Computed values

We ran RPBE//rev-vdW-DF2 on the reaction Rh(acac)(cod)* → Rh(acac)* + cod* on Rh(111) precovered with 11.4 Al per nm² (1.57 nm² cell, acac: acetylacetonate, cod: 1,5-cyclooctadiene) (remark: the layer has a lower arrangement that the search missed; the barrier may be far too high, as the path may not begin at the reactant's lowest pose; the saddle has no imaginary mode on a rigid slab; the surface itself rearranges; the search may have missed a lower arrangement of the layer; the clean surface's value is doubtful; it binds differently on the clean surface) and found that its transition-state energy relative to that on the clean surface, both referenced to the gas phase is -3.60 eV.
We ran r2SCAN+rVV10 on a short-circuited TiN(111)/Al0.67Sc0.33N(0001)/TiN(111) capacitor with a wurtzite film and Ti-terminated electrodes (8 cation planes thick, ordered alloy with zigzag chains of the rarer cation, rock-salt TiN strained to fit the film, abrupt single-domain model, polarized from bottom to top, with one N moved from the film's outermost layer into the electrode at the bottom interface, one per 55 Å², neutral cell, planes counted from the interface that the polarization points away from) (remark: not checked against measurements; the electrode is strained by up to 5.6%) and found that its shift of the local bands in cation layer 1 caused by the defect, measured from the Fermi energy is 0.09 eV, its shift of the local bands in cation layer 2 caused by the defect, measured from the Fermi energy is -0.06 eV, its shift of the local bands in cation layer 3 caused by the defect, measured from the Fermi energy is -0.07 eV, its shift of the local bands in cation layer 4 caused by the defect, measured from the Fermi energy is -0.03 eV, its shift of the local bands in cation layer 5 caused by the defect, measured from the Fermi energy is -0.01 eV and its shift of the local bands in cation layer 6 caused by the defect, measured from the Fermi energy is -0.02 eV.
When an O atom (neighbours Zn at 2.11 Å (which has 5 O), In at 2.14 Å (6 O), In at 2.16 Å (5 O), In at 2.23 Å (6 O)) in amorphous In-Zn oxide (In:Zn = 5:1) (defect-free, quenched sample 6, 1 eV broadening, energy scale calibrated to ZnO's measured peak) is calculated with r2SCAN with a full core hole (remark: not checked against measurements; a learned potential made the glass), the cross section at the 1st of 3 maxima in the O K-edge NEXAFS spectrum is 1.18 Mb, the oxygen K-edge photoabsorption cross section at peak 2 of 3 is 0.72 Mb and the σ_peak (O K-edge XAS, peak 3 of 3) is 0.43 Mb.
We ran RPBE on r2SCAN geometries on vacancy-mediated migration of Sn in cubic AlRh (Pm-3m, no. 221) (substituting for Al, as a complex with a vacant Al site) (remark: not checked against measurements; activation energies built on it missed their lab check) and found that its migration barrier in all three dimensions is 2.01 eV and its highest transition-state energy among the impurity hops, referenced to the ground-state impurity–vacancy complex is 2.01 eV.
We ran HSE06 on Y on Ti's site in rhombohedral BaTiO3 (R3m) (with the pure elements as reservoirs) (remark: a hybrid suits this metal reservoir poorly; not checked against measurements) and found that its defect formation enthalpy with the Fermi energy at midgap is 0.63 eV, its favoured charge state with the Fermi energy at the middle of the band gap is -1 e, its E_f(q = +1, EF = E_VBM) is 1.21 eV and its E_f(q = -1, EF = E_VBM) is 2.71 eV.
When Si hopping between interstitial positions in orthorhombic Mo2C (Pbcn, no. 60) (axes a < c < b) is calculated with optB86b-vdW on r2SCAN geometries (remark: not checked against measurements), the energy barrier for migration parallel to [001] is 1.47 eV, the migration barrier within the (010) plane is 2.41 eV, the migration barrier in all three dimensions is 2.53 eV and the solution energy at the highest saddle point, relative to bulk Si is 4.98 eV.
When the etch step (*Si)2(*SiF)SiF → the surface without it + SiF2(g) (SiF2 leaving, with its neighbour's F; biaxially strained by -2%) on fluorine-passivated Si(100)-2×1 surface with one fluorine atom on each dimer atom (1.14 nm² supercell) is calculated with r2SCAN+rVV10 (remark: the saddle covers only part of the step), the Si-F distance at the transition state (a bond that the reaction forms) is 1.77 Å, the scissile Si–F bond length in the transition structure is 2.12 Å, the Si-Si distance at the transition state (a bond that the reaction breaks, shortest of 3) is 2.33 Å and the Si-Si distance at the transition state (a bond that the reaction breaks, longest of 3) is 2.40 Å.
We ran PBEsol on HSE06 geometries on N on O's site next to N on O's site in α-quartz GeO2 (P3121) (charge +1, spin 1/2, about C1 symmetry, nucleus: Ge with 3 O at 1.72 to 1.74 Å and 1 N at 1.95 Å, 1.95 Å from the atom with the most spin) and found that its ⁷³Ge quadrupolar coupling constant is -44.3 MHz and its atomic spin population (Voronoi partitioning) is 0.003 electrons.
We ran rev-vdW-DF2 on SiH3N(CH3)2(ads) on (Co,Si)-terminated CoSi(100) with N(CH3)2(ads) already present at 3.4 nm⁻² (1.17 nm² surface supercell) (remark: the layer rearranges into a higher form than its reference, and a lower one may exist; it may split as it lands) and found that its total net Bader charge summed over the adsorbate atoms is -0.23 e, its work function change upon adsorption, ΔΦ is -0.17 eV and its highest harmonic vibrational frequency of the adsorbate is 3060 1/cm.
When NaCl-type Al0.75Sc0.25N with titanium substituting for 8.33% of the cations and carbon for 8.33% of the anions (no applied stress, one SQS realization with cell contents Al32Sc12Ti4C4N44) is calculated with r2SCAN (remark: not checked against measurements), the a-axis lattice parameter is 4.207 Å.
We ran ωB97M-V with measured sublimation enthalpies and rev-vdW-DF2's formation energy of the solid on the reaction Co(iPr-amd)2(g) + Si2Cl6(g) → CoSi2(s) + 6 C2H4(g) + 4 HCN(g) + 6 HCl(g) (iPr-amd: N,N'-diisopropylacetamidinate) (remark: this method missed its lab check) and found that its ΔH(298 K) of reaction is 13.46 eV.
When dissolved Nb in tetragonal Ti2N (P4_2/mnm, no. 136) (chemical-potential range limited by precipitation of the pure elements or by vacancies forming spontaneously, without other compounds as competing phases) is calculated with optB86b-vdW on r2SCAN geometries (remark: the same calculation in r2SCAN missed its lab check), the equilibrium activation energy for diffusion by the Ti vacancy mechanism, relative to its most stable site (Ti-rich limit) is 6.50 eV and the activation energy for Ti-vacancy-mediated diffusion at equilibrium under N-rich conditions, referenced to the most stable site is 4.33 eV.
We ran r2SCAN on an O atom (bonded to 3 In and 2 Zn; to 3 In and 1 Zn without the defect; 3.11 Å from the defect) at interstitial H (charge -1; as H on metal; nearest metals Zn at 1.7 Å, Zn at 1.7 Å, Zn at 2.1 Å, In at 3.4 Å and Zn at 3.5 Å) in amorphous In-Zn mixed oxide with a molar In-to-Zn ratio of 1:1 (remark: not checked against measurements; a learned potential made the glass; usually not the lowest form at this charge; includes a lasting rearrangement of the glass; without the cell's charged background, about 0.2 eV higher per unit of positive charge; with the core hole its sign may differ) and found that its O 1s BE shift (initial state only) vs. mean O BE of the defect-free film is 0.10 eV and its O 1s BE shift (initial state only, same atom, defective minus pristine) is 0.45 eV.
When the O–C complex (O_{C}–C_{Si}) in 4H-SiC (4H polytype, charge +1, Cs symmetry, local vibrational mode: the highest of 3, mostly of atoms other than the defect's C and O, in a phonon gap) is calculated with PBEsol at r2SCAN's lattice (remark: its lab check passed, but had no case like this), the harmonic vibrational wavenumber is 707 1/cm.
We ran r2SCAN on N on O's site next to interstitial H in MgO (Fm-3m) (charge +1, Cs but nearly C3v symmetry, atom: the defect's H, with 1 N and 3 Mg as neighbours) and found that its largest principal self-force constant with all other atoms frozen is 37.9 eV/Å², its on-site force constant along the intermediate principal axis (all other atoms fixed) is 4.86 eV/Å², its self-force constant along the softest principal axis with the rest of the lattice frozen is 3.32 eV/Å² and its harmonic ZPE(H) − ZPE(D) is 93 meV.
When the elementary step Si2H6* → SiH3SiH2* + H* on TaSi2(10-12) (Si termination) with CH3 pre-adsorbed at 7.9 per nm² (1.53 nm² surface supercell) is calculated with r2SCAN+rVV10//rev-vdW-DF2 (remark: not checked against measurements; the surface itself rearranges; an adsorbed state may be short-lived; it may split as it lands; the layer rearranges into a higher form than its reference, and a lower one may exist; the layer has a lower arrangement that the search missed), the reaction energy with each species adsorbed separately is -1.46 eV.
When a vanadium-on-Si substitution in sinoite (Si2ON2) is calculated with HSE06 (remark: this method missed its lab check on levels), the ZPL position for electron capture by a center of charge 0 is 3.30 eV, the reorganization energy for electron capture by the q = 0 defect is 0.95 eV, the avg. phonon energy (e⁻ capture at q = 0) is 114 meV, the lower bound on the Huang–Rhys factor S for electron capture in charge state 0 is 8.4, the classical electron capture barrier ΔEb (initial charge 0) is 1.45 eV and the vertical emission energy for radiative electron capture by the 0 state is 2.35 eV.
When the N–Ca complex (N_{O}–Ca_{Hf}) in baddeleyite-type HfO2 (charge +1, spin 1, on the O site with 3 Hf at a mean 2.08 Å, about C1 symmetry, nucleus: Hf with 6 O at 2.04 to 2.20 Å and 1 N at 2.30 Å, 2.3 Å from the atom with the most spin) is calculated with HSE06 (remark: the isotropic part lacks core polarization), the isotropic hyperfine coupling constant of ¹⁷⁷Hf is 12.1 MHz and the ¹⁷⁷Hf dipolar HFC A_dip (A∥ = A_iso + 2A_dip) is 3.52 MHz.
When an H atom (of a hydroxyl; nearest O at 0.993 and 1.66 Å; its O has Ga at 1.88 Å (which has 5 O), Ga at 1.95 Å (4 O); H at 2.00 Å) at an O vacancy with two H 4.0 and 5.8 Å away (charge +2; as one H on metal and a hydroxyl; the missing O was bonded to 3 Ga; the metals nearest to the vacant site are Ga at 2.1 Å, Ga at 2.2 Å, Ga at 2.6 Å, Ga at 2.8 Å and Ga at 3.0 Å) in amorphous In-Ga mixed oxide with a molar In-to-Ga ratio of 1:5 is calculated with LAK on r2SCAN geometries (remark: such values missed their lab check, which had only other elements; a learned potential made the glass; includes a lasting rearrangement of the glass), the ²H QCC (C_Q) is 0.199 MHz and the electric-field-gradient (EFG) asymmetry η is 0.02.
We ran HSE06 on the Zr–Ga complex (Zr_{Al}–Ga_{Al}) in α-Al2O3 (most favourable atomic arrangement for each defect charge) (remark: not checked against measurements) and found that its (+/-) thermodynamic transition level above the valence band edge is 6.11 eV, its pressure dependence of the (+1/-1) level above EV, d(ET − EV)/dP is 26 meV/GPa and its pressure dependence of the (+1/-1) level depth below EC, d(EC − ET)/dP is 25 meV/GPa.
We ran transition-state theory with Eckart tunneling on PW6B95-D3(BJ)//ωB97X-D3(BJ) on the gas-phase exchange SiH2Cl2 + SiH4 = 2 SiH3Cl (remark: not checked against measurements) and found that its log10 of the high-pressure-limit rate constant (cm³ molecule⁻¹ s⁻¹) at 100 °C is -36.1, its log10 of the high-pressure-limit rate constant (cm³ molecule⁻¹ s⁻¹) at 200 °C is -31.1, its log10 of the high-pressure-limit rate constant (cm³ molecule⁻¹ s⁻¹) at 300 °C is -27.8 and its log10 of the high-pressure-limit rate constant (cm³ molecule⁻¹ s⁻¹) at 400 °C is -25.5.
When nitrogen incorporated in place of oxygen in an amorphous oxide of In, Ga and Zn in the atomic ratio 3:1:1 (averaged across sites) is calculated with HSE06 (relaxed in HSE06) (remark: a learned potential made the glass; not checked against measurements, and a related check on crystals missed), the U_eff is -0.11 eV.
We ran rev-vdW-DF2 on the band of the scissor of SiH2 bonded to N and O (mixed with the C-C stretch of CH3 bonded to C; one mode per cell) at the reacting site before the step O-H* + O-SiH2(NEt2)* → (O)2SiH2* + HNEt2 (earlier: SiH2(NEt2)2 binds at O-H and loses NEt2 as HNEt2) on a-InGaZnO4 terminated by OH at an areal density of 6.9 nm⁻² (1.2 nm² supercell) (remark: not checked against measurements; one small patch, and a learned potential made the glass) and found that its infrared intensity I⊥ (per cell, field perpendicular to the surface plane) is 11 km/mol.
We ran r2SCAN+rVV10//rev-vdW-DF2 on the reaction SiH4* → SiH3* + H* on Si-terminated tetragonal MoSi2(112) precovered with 1.8 C6H6 per nm² (1.65 nm² cell) (remark: the same calculation in rev-vdW-DF2 missed its lab check on clean surfaces' barriers; an adsorbed state may be short-lived) and found that its activation barrier for the back reaction starting from separately adsorbed products is 1.22 eV.
We ran LDA on r2SCAN+rVV10 geometries on a shorted capacitor of polar (Pca21) HfO2 (001) between Ti-ended TiN(111) electrodes (8 cation planes thick, rock-salt TiN strained to fit the film, abrupt single-domain model, polarization counted from cubic fluorite, polarized from bottom to top, with one O moved from the film's outermost layer into the electrode at the bottom interface, one per 79 Å², neutral cell) (remark: the same calculation in r2SCAN+rVV10 missed its lab check; an electrode reconstructed; the defect may be spread over several sites; includes a slide or shear of the stack) and found that its E(O moved into electrode) − E(O on its original site) is 0.60 eV.
We ran r2SCAN on an O atom (bonded to 2 In, 1 Ga and 1 Zn; 3.11 Å from the defect) at an O vacancy (charge +2; the missing O was bonded to 2 In and 1 Ga; nearest metals In at 2.0 Å, Ga at 2.1 Å, In at 2.7 Å, Zn at 3.1 Å and Ga at 3.1 Å) in a-In–Ga–Zn–O with cation ratio In:Ga:Zn = 4:1:1 (remark: not checked against measurements; a learned potential made the glass; without the cell's charged background, about 0.2 eV higher per unit of positive charge; with the core hole its sign may differ) and found that its O 1s BE shift (initial state only) vs. mean O BE of the defect-free film is 0.59 eV and its O 1s BE shift (initial state only, same atom, defective minus pristine) is 0.09 eV.
We ran RPBE//r2SCAN+rVV10 on the reaction O(surface) + H2S(g) → S(surface) + H2O(g) on rearranged form of bare monoclinic ZrO2(001), after replacing 2.8 O per nm² by S (1.07 nm² cell) (remark: not checked against measurements) and found that its avg. reaction energy, zero to current coverage is -0.05 eV and its average ΔE of reaction over the coverage range from 0.9 per nm² to the present coverage is -0.04 eV.
When an O atom (bonded to 4 Zn; 3.68 Å from the defect) at interstitial H (charge -1; as a hydroxyl; nearest metals Zn at 2.2 Å, Zn at 2.4 Å, Zn at 2.5 Å, Zn at 2.5 Å and Zn at 2.6 Å) in amorphous In-Zn mixed oxide with a molar In-to-Zn ratio of 1:2 is calculated with LAK on r2SCAN geometries (remark: such values missed their lab check; a learned potential made the glass; it may ionize in a larger cell; metals trap two of the electrons, and in HSE06 such forms are almost never as stable as charge +1; includes a lasting rearrangement of the glass), the ¹⁷O NMR quadrupolar coupling parameter C_Q is -3.41 MHz.
When the reaction Ir(EtCp)(cod)* + O* → Ir(cyclo[C(CHCH3)CHCHCHCH])(cod)* + OH* on Ir(211) (cod: 1,5-cyclooctadiene) is calculated with optB88-vdW//rev-vdW-DF2 (remark: the same calculation in rev-vdW-DF2 missed its lab check; an adsorbate's ring lies on the surface, and has nearly left its metal; a lower path, on which other bonds change too, may exist; the barrier may be far too high, as the path may not begin at the reactant's lowest pose), the transition-state energy relative to the separately adsorbed reactants is 1.69 eV.
When the 10-cation-layer free-standing (0001) slab of hexagonal wurtzite ZnO (P63mc) (2 × 2 in-plane supercell, 1 O²⁻ added at the face P points toward and 1 removed at the opposite face, per 36 Å²) is calculated with r2SCAN+rVV10 (remark: not checked against measurements; the relaxation didn't fully converge), the average metal–oxygen bond distance for O bonded to 3 cations at the positively poled surface is 1.98 Å, the average Bader charge of 3-fold coordinated O on the positive polar surface is -1.17 e, the average metal–oxygen bond distance for O bonded to 4 cations at the positively poled surface is 1.99 Å and the average Bader charge of 4-fold coordinated O on the positive polar surface is -1.26 e.
We ran B2GP-PLYP-D3(BJ)//ωB97X-D3(BJ) on the gas-phase ion-pair formation e⁻ + Y(OH)(OiPr)2 → Y(OH)(OiPr)⁺ + OiPr⁻ + e⁻ (remark: not checked against measurements) and found that its thermochemical reaction threshold ΔE(0 K) is 8.57 eV.
When the reaction 5 MoO2Br2(g) + 18 SiH3N(CH3)2(g) → Mo5Si3(s) + 18 HN(CH3)2(g) + 5 SiBr2(g) + 10 SiO(g) + 18 H2(g) is calculated with ωB97M-V with measured sublimation enthalpies and rev-vdW-DF2's formation energy of the solid (remark: this method missed its lab check), the ΔH(298 K) of reaction is 9.33 eV.